Simulation summary

With r2SCAN, we obtain for the Eu<sub>2</sub>Cu(SO<sub>4</sub>)<sub>2</sub>(TeO<sub>3</sub>)<sub>2</sub> (001) surface (space group P-1, triclinic) (Eu termination above O) a workfunction of 6.9 eV.